DFT results

compound	space group	functional	result
Ca$_2$IrMnO$_6$	C2/m, #12	r2SCAN+U	mean Bader charge on calcium atoms 1.61 e; mean Bader charge on manganese atoms 1.93 e; mean Bader charge on iridium atoms 1.89 e; mean Bader charge on oxygen atoms -1.17 e
Ga$_3$Si$_3$Y$_{10}$	P$\bar{6}$2m, #189	r2SCAN	mean Bader charge on yttrium atoms 1.39 e; mean Bader charge on gallium atoms -2.31 e; mean Bader charge on silicon atoms -2.32 e
AsSbSe$_2$Te	R3m, #160	r2SCAN+rVV10	mean Bader charge on antimony atoms 0.99 e; mean Bader charge on arsenic atoms 0.33 e; mean Bader charge on tellurium atoms -0.04 e; mean Bader charge on selenium atoms -0.64 e
β-Na$_2$O$_4$U	Pbca, #61	r2SCAN	mean Bader charge on sodium atoms 0.89 e; mean Bader charge on uranium atoms 2.97 e; mean Bader charge on oxygen atoms -1.19 e